Calculated properties

compound	symmetry	case	functional	remark	result
SiH2Cl2 on the Ni/Si-terminated NiSi(010) surface (b < a < c setting)	-	-	detailed balance with unit sticking on optB88-vdW//rev-vdW-DF2	the same calculation in rev-vdW-DF2 missed its lab check on binding energies	log10 of the thermal desorption rate constant k_des in s⁻¹ at 200 °C 8.0; log10 of the thermal desorption rate constant k_des in s⁻¹ at 300 °C 9.5; log10 of the thermal desorption rate constant k_des in s⁻¹ at 400 °C 10.5
reactant complex of the gas-phase abstraction MoH2Cp2 + CH3 → MoHCp2 + CH4	-	multiplicity: doublet	ωB97X-D3(BJ)	-	scissile Mo–H bond distance 1.67 Å; Mayer bond order of the Mo–H bond broken in the reaction 0.84; r_C–H (bond formed during the reaction) 3.41 Å; C–H Mayer BO (bond made in the reaction) 0.00
Ge_Sn defect in a free-standing SnO monolayer	-	-	HSE06	such sites, shapes and spins missed their lab check	net spin polarization N_↑ − N_↓ in the +2 charge state 0.0 μB; nearest-neighbor Ge–O distance in charge state +2 1.75 Å; Ge Bader charge, charge state +2 2.46 e; net spin polarization N_↑ − N_↓ in the +1 charge state 1 μB; nearest-neighbor Ge–O distance in charge state +1 1.83 Å; Ge Bader charge, charge state +1 1.80 e
the gas-phase reaction Sc(vinyl)3 → Sc(vinyl)2 + vinyl	-	-	a collision-limit estimate on PBE0-D3(BJ)	not checked against measurements	log10(k∞,max/s⁻¹) at 200 °C -18.4; log10(k∞,max/s⁻¹) at 300 °C -11.9; log10(k∞,max/s⁻¹) at 400 °C -7.4
single Cl-for-Al substitution 2.2 Å under the mixed Al–Rh termination of RhAl(110)	-	-	rev-vdW-DF2	this method missed its lab check on pure metals	substitution energy of Cl for Al (Cl referenced to gas-phase HCl minus ½ H2, Al to solid Al) 5.32 eV; segregation energy relative to the equivalent site 4.3 Å below the surface (negative if this site is favored) -0.53 eV
an interstitial O2 molecule in amorphous In-Ga-Zn oxide (In:Ga:Zn = 2:1:2)	-	at a site beside a void where it rests at charge 0 as a triplet O2 molecule, with O bonded to no metal, and O bonded to Zn at 2.32 Å	r²SCAN	a learned potential made the glass; not checked against measurements, and a related check on crystals missed; one site in one model	(2−/0) charge transition level below the CBM 0.43 eV
RuAl(110) (clean surface)	-	O atom (in C2H5O; bonded to C, and to Al and Ru of the surface) of reacted Si(OEt)4 (split into C6H15O3Si (on Al and Ru) and C2H5O (on Al and Ru)), coverage = 1.00/nm2	RPBE ΔSCF on r2SCAN+rVV10 geometries	not checked against measurements; other products may be lower	core-level O 1s binding-energy shift (relative to O bonded to C and Si in gaseous Si(OEt)4, after adding the adsorbate-free surface's work function) -1.70 eV
NF3 on hydroxylated hexagonal La2O3(0001) at 10.0 OH nm⁻²	-	intact molecule, surface coverage 0.83 nm^-2	r2SCAN+rVV10	one of several forms of this termination; the surface is metastable, as it has a lower form; at best metastable, as a reacted form is lower in r2SCAN+rVV10	shortest N-La bond length between adsorbate and surface 3.21 Å; largest Δr(F–N) upon adsorption 0.004 Å
amorphous In-Ga-Zn oxide (In:Ga:Zn = 2:3:1)	-	O atom (bonded to 3 In and 1 Zn at 2.00 to 2.36 Å), defect-free, quenched sample 1	LAK on r2SCAN geometries	such values missed their lab check; a learned potential made the glass	¹⁷O quadrupole coupling C_Q (eQV_zz/h) -1.84 MHz
bixbyite In2O3	Ia-3	P on In's site, C2-symmetric In site, charge +2, no free-carrier scattering, 1e20 defects/cm³	PBEsol (partly with r2SCAN force constants) + T-matrix and Boltzmann transport	the same calculation in r2SCAN missed its lab check on dopants that give free carriers; the defect's scattering is probably a little low	relative decrease in lattice thermal conductivity κL at 300 K 37 %; excess thermal resistivity at 300 K 47 m K/kW
RhS + S channel of gas-phase RhS2 dissociation	-	-	B2GP-PLYP-D3(BJ)//ωB97X-D3(BJ)	not checked against measurements; a ground state's spin is unsure; a species has a lower, rearranged form	BDE at 0 K 3.39 eV
rutile TiO2 with 2 Ti replaced by Al and 1 oxygen vacancy in a supercell of 16 formula units	-	lowest arrangement found, (101) film strained 50% of the way to the lattice of IrO2, space group Cm	DD-PBE0 on r2SCAN+rVV10 geometries	not checked against measurements; the rutile cell can't hold a distortion that may lower it; functionals give different space groups; for one orientation of the dopants	computed band gap Eg 3.32 eV
bare GaAs(110)	-	recoil ejection of As from the surface, kick 25° from the outward normal at a random open azimuth to the As atom, which has 3 As-Ga bonds to the surface and is outermost, 1.35 nm² cell at 0 K, one trajectory after a recoil of 9.215 eV	r2SCAN molecular dynamics	-	displacement of As along the outward surface normal after 123.11 fs 3.51 Å; displacement of As along the outward surface normal after 159.6 fs 4.05 Å; displacement of As along the outward surface normal after 194.37 fs 4.51 Å
gas-phase proton-transfer reaction Zn(CH3)2 + CH3OH → Zn(CH3O)(CH3) + CH4	-	-	PBE0-D3(BJ)//ωB97X-D3(BJ)	the same calculation in ωB97M-V missed its lab check on activation energies	enthalpic barrier at 298 K from infinitely separated reactants along the singlet reaction path 58.6 kJ/mol
indium arsenide (InAs)	No. 216	B substituting for In at an intrinsic stacking fault (ISF) on (111), charge state 0, relative to its bulk site	HSE06 on r2SCAN geometries (VASP)	not checked against measurements	site energy at 0.4 Å from the fault center toward the cation face (hexagonal stacking) 0.027 eV; relative energy of the site in a hexagonally stacked layer 3.1 Å from the fault centre towards the anion-terminated face 0.051 eV; site energy at 4.0 Å from the fault center toward the cation face (cubic stacking) -0.018 eV
Pca2_1 Hf0.5Zr0.5O2 (101) slab in vacuum (8 cation layers)	-	+3% in-plane biaxial strain, no adsorbates, polar axis along [001], Hf and Zr on alternating planes	r2SCAN+rVV10	not checked against measurements	longitudinal in-plane stress along the cell's 5.19 Å side in an equally strained bulk crystal (tension taken as positive) 11.35 GPa; σ22 for bulk material strained to match the film (axis 2 in-plane and perpendicular to the 5.19 Å cell edge, tension positive) 6.68 GPa; absolute value of the bulk shear stress τxy at the film's strain (x along the 5.19 Å lattice vector, z along the film normal) 0.04 GPa
tetragonal pentatungsten trisilicide	-	(110) surface orientation, [001] transport direction, no grain boundaries, purely diffuse surface scattering	r2SCAN + a Boltzmann size-effect model	not checked against measurements; its bulk resistivity comes from a calculation that missed its lab check	resistivity of a 5 nm wide square wire at 295 K 84.5 uOhm cm; resistivity of a 10 nm wide square wire at 295 K 68.7 uOhm cm; resistivity of a 20 nm wide square wire at 295 K 61.1 uOhm cm
IGZO (InGaZnO4)	No. 10	Li_Zn–Zn_Ga pair, no cation disorder, lowest-energy defect geometry at each charge	HSEsol	its two charges lie on unlike sites or axes; one charge would lose its carrier to a band; not checked against measurements	(0/+) charge transition level above the VBM -0.08 eV; rate of change with pressure of ET − EV for the (+1/0) level 15 meV/GPa; pressure dependence of the (+1/0) level depth below EC, d(EC − ET)/dP 7 meV/GPa
AlN (10-10) face with all top aluminum sites singly occupied by NH2 and all top nitrogen sites singly occupied by hydrogen	-	Hf atom (in Cl3Hf; bonded to 3 Cl, and to 2 N of the surface) of the adsorbed product of the step N-H* + HfCl4 → N-HfCl3* + HCl, coverage = 1.08/nm2	r2SCAN ΔSCF on r2SCAN+rVV10 geometries	its lab check passed, but had no case like this; its calibration, in a metal, may not carry over; the product may have lower forms; less sure for a transition metal in a compound	EB(Hf 4f7/2) (adsorbate-free surface E_vac = 0, calibrated to one experimental line) 20.57 eV
gaseous NbCl4(NHMe)	-	name: tetrachloro(methylamido)niobium	ωB97X-D3(BJ)	-	largest Cl–Nb–N bond angle 118 deg
atomic nitrogen adsorbed as a layer on Pt(111)	-	slab area 1.29 × 10⁻¹⁴ cm² per cell	harmonic free energies on RPBE//rev-vdW-DF2	rough, and ignores reactions	equilibrium adlayer density at 200 °C in 10 Pa N2 0.0 per nm²; equilibrium adlayer density at 300 °C in 10 Pa N2 0.0 per nm²; equilibrium adlayer density at 400 °C in 10 Pa N2 0.0 per nm²
C	Fd-3m	Pd on C's site, charge -1, 3 unpaired electrons	PBEsol (partly with r2SCAN force constants) + T-matrix	not checked against measurements; leaves out scattering by the defect's spin or reorientation; from a small supercell, whose images affect the defect strongly	resonance frequency for phonon scattering 5.6 THz
gas-phase dissociation nacnac⁻ → CH3NC(CH3)CHC(CH3)N⁻ + CH3	-	parent molecule: the neutral radical of the N,N'-dimethyl-2,4-pentanediiminato ligand	ωB97M-V//ωB97X-D3(BJ)	not checked against measurements	ΔE_diss(0 K) 2.89 eV
gaseous Mo(vinyl)F5	-	name: pentafluoro(vinyl)molybdenum	ωB97M-V//ωB97X-D3(BJ)	-	cation energy change on optimisation from the neutral molecule's geometry (cation isomerises) -2.98 eV; ΔE for anion relaxation from the neutral equilibrium structure -0.53 eV